Calculated properties

An H on metal at an O vacancy holding one H (charge -1; with two electrons trapped on metals) in amorphous indium gallium zinc oxide with an atomic ratio of In:Ga:Zn = 2:1:3 was studied in HSE06 on r2SCAN geometries (remark: such values missed their lab check, which had only other elements; a learned potential made the glass; most sites may ionize in a larger cell; some sites aren't minima in HSE06; some sites include a lasting rearrangement of the glass; most sites are probably less stable than at charge +1), where its mean abs(C_Q) for ²H over 25 sites equals 0.057 MHz, its ²H C_Q magnitude (min. of 25 sites) equals 0.035 MHz, its maximum magnitude of the ²H quadrupolar coupling constant C_Q over 25 sites equals 0.091 MHz, its variability (1 SD) in the magnitude of the ²H QCC (C_Q) across 25 sites equals 0.013 MHz, its ²H NQCC magnitude abs(C_Q), averaged over the 4 sites where it is bonded to 2 In equals 0.046 MHz and its mean magnitude of the nuclear quadrupole coupling constant C_Q of ²H over the 5 sites bonded to 1 In and 1 Zn equals 0.066 MHz.
Within DFT-r2SCAN, an H on metal at an O vacancy holding one H (charge +1) in indium gallium oxide (amorphous, 1 In per 1 Ga) (remark: such values missed their lab check, which had only other elements; a learned potential made the glass; some sites aren't minima in HSE06; some sites include a lasting rearrangement of the glass) is found to have a mean magnitude of the nuclear quadrupole coupling constant C_Q of ²H over the 14 sites bonded to 1 In and 1 Ga of 0.070 MHz.
An H on metal at an O vacancy holding one H (charge -1; with two electrons trapped on metals) in amorphous In-Zn oxide (In:Zn = 1:1) was studied in DFT-r2SCAN (remark: such values missed their lab check, which had only other elements; a learned potential made the glass; most sites may ionize in a larger cell; some sites aren't minima in HSE06; most sites are probably less stable than at charge +1), where its mean abs(C_Q) for ²H over 18 sites equals 0.056 MHz, its ²H C_Q magnitude (min. of 18 sites) equals 0.033 MHz, its maximum magnitude of the ²H quadrupolar coupling constant C_Q over 18 sites equals 0.073 MHz, its variability (1 SD) in the magnitude of the ²H QCC (C_Q) across 18 sites equals 0.013 MHz, its ²H NQCC magnitude abs(C_Q), averaged over the 3 sites where it is bonded to 2 In equals 0.064 MHz and its mean magnitude of the nuclear quadrupole coupling constant C_Q of ²H over the 4 sites bonded to 1 In and 1 Zn equals 0.058 MHz.
An H on metal at interstitial H (charge -1) in indium zinc oxide (amorphous, 2 In per 1 Zn) was studied in HSE06 on r2SCAN geometries (remark: such values missed their lab check, which had only other elements; a learned potential made the glass; some sites may ionize in a larger cell; some sites aren't minima in HSE06; some sites include a lasting rearrangement of the glass; most sites probably have a lower form), where its mean abs(C_Q) for ²H over 33 sites equals 0.054 MHz, its ²H C_Q magnitude (min. of 33 sites) equals 0.020 MHz, its maximum magnitude of the ²H quadrupolar coupling constant C_Q over 33 sites equals 0.085 MHz, its variability (1 SD) in the magnitude of the ²H QCC (C_Q) across 33 sites equals 0.016 MHz, its ²H NQCC magnitude abs(C_Q), averaged over the 13 sites where it is bonded to 2 In equals 0.057 MHz and its mean magnitude of the nuclear quadrupole coupling constant C_Q of ²H over the 9 sites bonded to 1 In and 1 Zn equals 0.059 MHz.
A hydroxyl's H at interstitial H (charge +1) in gallium zinc oxide (amorphous, 1 Ga per 1 Zn) was studied in DFT-r2SCAN (remark: such values missed their lab check, which had only other elements; a learned potential made the glass; some sites include a lasting rearrangement of the glass), where its site-averaged ²H NMR quadrupolar coupling magnitude C_Q (9 sites whose oxygen is bonded to 1 gallium and 2 zinc neighbours) equals 0.213 MHz and its mean ²H abs(C_Q), 5 sites whose O is bonded to 3 Zn equals 0.269 MHz.
An H on metal at an O vacancy holding one H (charge +1) in amorphous In-Zn oxide (In:Zn = 1:2) was studied in HSE06 on r2SCAN geometries (remark: such values missed their lab check, which had only other elements; a learned potential made the glass; some sites include a lasting rearrangement of the glass), where its mean abs(C_Q) for ²H over 21 sites equals 0.049 MHz, its ²H C_Q magnitude (min. of 21 sites) equals 0.030 MHz, its maximum magnitude of the ²H quadrupolar coupling constant C_Q over 21 sites equals 0.066 MHz, its variability (1 SD) in the magnitude of the ²H QCC (C_Q) across 21 sites equals 0.010 MHz, its mean magnitude of the nuclear quadrupole coupling constant C_Q of ²H over the 4 sites bonded to 1 In and 1 Zn equals 0.048 MHz and its mean magnitude of the nuclear quadrupole coupling constant C_Q of ²H over the 4 sites bonded to 1 In and 2 Zn equals 0.042 MHz.
Within DFT-r2SCAN, an H on metal at interstitial H (charge -1) in gallium zinc oxide (amorphous, 5 Ga per 1 Zn) (remark: such values missed their lab check, which had only other elements; a learned potential made the glass; some sites include a lasting rearrangement of the glass; most sites probably have a lower form) is found to have a mean abs(C_Q) for ²H over 32 sites of 0.074 MHz, a ²H C_Q magnitude (min. of 32 sites) of 0.038 MHz, a maximum magnitude of the ²H quadrupolar coupling constant C_Q over 32 sites of 0.124 MHz, a variability (1 SD) in the magnitude of the ²H QCC (C_Q) across 32 sites of 0.018 MHz, a ²H NQCC magnitude abs(C_Q), averaged over the 9 sites where it is bonded to 1 Ga of 0.076 MHz and a ²H NQCC magnitude abs(C_Q), averaged over the 9 sites where it is bonded to 2 Ga of 0.080 MHz.
Within DFT-r2SCAN, an H on metal at an O vacancy holding two H (charge +2) in amorphous indium gallium zinc oxide with an atomic ratio of In:Ga:Zn = 1:3:2 (remark: such values missed their lab check, which had only other elements; a learned potential made the glass; some sites include a lasting rearrangement of the glass) is found to have a mean abs(C_Q) for ²H over 8 sites of 0.066 MHz, a ²H C_Q magnitude (min. of 8 sites) of 0.031 MHz, a maximum magnitude of the ²H quadrupolar coupling constant C_Q over 8 sites of 0.104 MHz and a variability (1 SD) in the magnitude of the ²H QCC (C_Q) across 8 sites of 0.024 MHz.
Within DFT-r2SCAN, an H on metal at an O vacancy holding two H (charge 0) in amorphous InGaZnO4 of low density (4.75 g/cm³) (remark: such values missed their lab check, which had only other elements; a learned potential made the glass; some sites include a lasting rearrangement of the glass) is found to have a mean abs(C_Q) for ²H over 20 sites of 0.062 MHz, a ²H C_Q magnitude (min. of 20 sites) of 0.030 MHz, a maximum magnitude of the ²H quadrupolar coupling constant C_Q over 20 sites of 0.095 MHz, a variability (1 SD) in the magnitude of the ²H QCC (C_Q) across 20 sites of 0.018 MHz, a mean magnitude of the nuclear quadrupole coupling constant C_Q of ²H over the 5 sites bonded to 1 Ga and 1 Zn of 0.074 MHz and a ²H NQCC magnitude abs(C_Q), averaged over the 3 sites where it is bonded to 2 In of 0.052 MHz.
Within LAK on r2SCAN geometries, a hydroxyl's H at an O vacancy holding two H (charge +2) in indium gallium oxide (amorphous, 3 In per 1 Ga) (remark: such values missed their lab check, which had only other elements; a learned potential made the glass; some sites include a lasting rearrangement of the glass) is found to have a mean abs(C_Q) for ²H over 8 sites of 0.227 MHz, a ²H C_Q magnitude (min. of 8 sites) of 0.147 MHz, a maximum magnitude of the ²H quadrupolar coupling constant C_Q over 8 sites of 0.290 MHz, a variability (1 SD) in the magnitude of the ²H QCC (C_Q) across 8 sites of 0.050 MHz, a site-averaged ²H NMR quadrupolar coupling magnitude C_Q (4 sites whose oxygen is bonded to 2 indium and 1 gallium neighbours) of 0.242 MHz and a mean ²H abs(C_Q), 3 sites whose O is bonded to 3 In of 0.212 MHz.
A hydroxyl's H at interstitial H (charge +1) in indium zinc oxide (amorphous, 1 In per 3 Zn) was studied in HSE06 on r2SCAN geometries (remark: such values missed their lab check, which had only other elements; a learned potential made the glass; some sites include a lasting rearrangement of the glass), where its mean abs(C_Q) for ²H over 31 sites equals 0.217 MHz, its ²H C_Q magnitude (min. of 31 sites) equals 0.076 MHz, its maximum magnitude of the ²H quadrupolar coupling constant C_Q over 31 sites equals 0.298 MHz, its variability (1 SD) in the magnitude of the ²H QCC (C_Q) across 31 sites equals 0.057 MHz, its site-averaged ²H NMR quadrupolar coupling magnitude C_Q (6 sites whose oxygen is bonded to 2 indium and 1 zinc neighbours) equals 0.192 MHz and its site-averaged ²H NMR quadrupolar coupling magnitude C_Q (4 sites whose oxygen is bonded to 1 indium and 1 zinc neighbours) equals 0.196 MHz.
A hydroxyl's H at an O vacancy holding two H (charge +2) in amorphous In-Ga-Zn oxide (In:Ga:Zn = 1:1:4) was studied in LAK on r2SCAN geometries (remark: such values missed their lab check, which had only other elements; a learned potential made the glass; some sites aren't minima in HSE06), where its mean abs(C_Q) for ²H over 6 sites equals 0.262 MHz, its ²H C_Q magnitude (min. of 6 sites) equals 0.228 MHz, its maximum magnitude of the ²H quadrupolar coupling constant C_Q over 6 sites equals 0.301 MHz and its variability (1 SD) in the magnitude of the ²H QCC (C_Q) across 6 sites equals 0.025 MHz.
Within DFT-r2SCAN, a hydroxyl's H at interstitial H (charge +1) in amorphous indium gallium zinc oxide with an atomic ratio of In:Ga:Zn = 10:1:1 (remark: such values missed their lab check, which had only other elements; a learned potential made the glass; some sites aren't minima in HSE06; some sites include a lasting rearrangement of the glass) is found to have a mean abs(C_Q) for ²H over 28 sites of 0.238 MHz, a ²H C_Q magnitude (min. of 28 sites) of 0.113 MHz, a maximum magnitude of the ²H quadrupolar coupling constant C_Q over 28 sites of 0.300 MHz, a variability (1 SD) in the magnitude of the ²H QCC (C_Q) across 28 sites of 0.050 MHz, a mean ²H abs(C_Q), 6 sites whose O is bonded to 2 In of 0.265 MHz and a site-averaged ²H NMR quadrupolar coupling magnitude C_Q (7 sites whose oxygen is bonded to 2 indium and 1 zinc neighbours) of 0.234 MHz.
A hydroxyl's H at an O vacancy holding two H (charge +2) in amorphous Ga-Zn oxide (Ga:Zn = 1:5) was studied in LAK on r2SCAN geometries (remark: such values missed their lab check, which had only other elements; a learned potential made the glass; some sites include a lasting rearrangement of the glass), where its mean abs(C_Q) for ²H over 7 sites equals 0.276 MHz, its ²H C_Q magnitude (min. of 7 sites) equals 0.199 MHz, its maximum magnitude of the ²H quadrupolar coupling constant C_Q over 7 sites equals 0.305 MHz and its variability (1 SD) in the magnitude of the ²H QCC (C_Q) across 7 sites equals 0.037 MHz.